Computed values

Compound & Symmetry & Case & Theory & Remark & Result \\
\hline
TiFeSi & P$\bar{6}$2m & germanium replacing silicon (next to 3 Fe and 6 Ti), substitution level 1/9 & r2SCAN & - & net spin moment of the cell 8.469 μB; largest spin moment on one atom 1.357 μB \\
ilmenite-type ZnTiO3 & R-3 & Ir substituting for Ti, 1 in 8 & EV93 & - & net spin moment of the cell 0.999 μB; largest spin moment on one atom 0.651 μB \\
3C-silicon carbide & F$\bar{4}$3m & gold replacing silicon, substitution level 1/27 & TASK & doubtful & net spin moment of the cell 0.185 μB; largest spin moment on one atom 0.032 μB \\
Ca2PtO4 & Cmmm & neutral Ca vacancy, 28-atom cell & PBEsol & doubtful: the moment doesn't fit the electron count, so bands are partly filled on this k-mesh & net spin moment of the cell 0.946 μB; largest spin moment on one atom 0.092 μB \\
gallium(III) telluride (Ga$_{2}$Te$_{3}$) & I4$_{1}$md & arsenic replacing tellurium (2-fold site), substitution level 1/18 & r2SCAN & - & net spin moment of the cell 1 μB; largest spin moment on one atom 0.435 μB \\
MgBeZn$_{2}$O$_{4}$ & I$\bar{4}$2m & gold replacing magnesium, substitution level 1/4 & PBEsol & doubtful & net spin moment of the cell 0.111 μB; largest spin moment on one atom 0.039 μB \\
NbMn$_{2}$S$_{6}$ & - & oxygen replacing sulfur (next to 1 Mn and 2 Nb) in a sheet, substitution level 1/18 & r2SCAN+rVV10 & doubtful & net spin moment of the cell 15.02 μB \\
LiSc$_{2}$NbN$_{4}$ & Fmm2 & neutral missing nitrogen atom (next to 2 Li, 2 Nb and 2 Sc), supercell of 32 atoms & r2SCAN & - & net spin moment of the cell 1.023 μB; largest spin moment on one atom 0.038 μB \\
orthorhombic perovskite yttrium scandate & - & gold replacing scandium, substitution level 1/8 & r2SCAN & - & net spin moment of the cell 2 μB; largest spin moment on one atom 0.904 μB \\
tantalum pentoxide (Ta$_{2}$O$_{5}$) & Cmmm & palladium replacing tantalum, with 25% palladium & MS0 & - & net spin moment of the cell 1 μB; largest spin moment on one atom 0.291 μB \\
Ga$_{6}$AlSb$_{7}$ & Cm & neutral missing gallium atom (site 6 of 6), supercell of 42 atoms & r2SCAN & doubtful & net spin moment of the cell 1 μB \\
magnesium orthosilicate (Mg$_{2}$SiO$_{4}$) & P$\bar{3}$m1 & iridium replacing magnesium (site 1 of 2), substitution level 1/12 & r2SCAN & - & net spin moment of the cell 0.999 μB; largest spin moment on one atom 0.847 μB \\